Simulation summary

Formula	System	Theory	Remark	Bader effective charge of the P being attacked [e]	Bader charge on the O atom of the double bond [e]
borophosphosilicate glass with three B and two P to 14 Si (modelled as Si28B6P4O75)	reaction P=O + HF → P(F)-OH of one molecule with one P=O bond, at one 1.45 Å bond picked as typical, with the attacked P bonded to O at 1.45, O at 1.57, O at 1.57 and O at 1.58 Å, and the double bond's O to P at 1.45 Å, the 1st of 2 such, before the molecule comes	r²SCAN+rVV10	the glass is a bond-switching model	3.77	-1.46
phosphosilicate glass (P/Si molar ratio 0.125, simulated as Si32P4O74)	reaction P=O + HF → P(F)-OH of one molecule with one P=O bond, at one 1.45 Å bond picked for a low product, with the attacked P bonded to 4 O, and the double bond's O to 1 P, before the molecule comes	r²SCAN+rVV10	the glass is a bond-switching model	3.76	-1.46